When the O–Pt pair (neutral atoms, isolated) (lowest-lying state found, measured from the free-atom dissociation limit) is calculated with scalar-relativistic MP2 (remark: not checked against measurements; lacks spin-orbit coupling, which matters here), the interaction energy (0.8 Å apart) is 158.8 eV, the interaction energy (0.9 Å apart) is 91.28 eV, the interaction energy (1 Å apart) is 51.86 eV, the interaction energy (1.1 Å apart) is 27.94 eV, the interaction energy (1.2 Å apart) is 13.30 eV and the interaction energy (1.3 Å apart) is 4.526 eV.
When an isolated pair of neutral Co and Sb atoms (lowest electronic state found, relative to the separate atoms) is calculated with scalar-relativistic LDA (remark: not checked against measurements), the interaction energy (0.3 Å apart) is 8578.8 eV, the interaction energy (0.35 Å apart) is 5782.7 eV, the interaction energy (0.4 Å apart) is 4032.8 eV, the interaction energy (0.45 Å apart) is 2907.5 eV, the interaction energy (0.5 Å apart) is 2087.4 eV and the interaction energy (0.6 Å apart) is 1107.2 eV.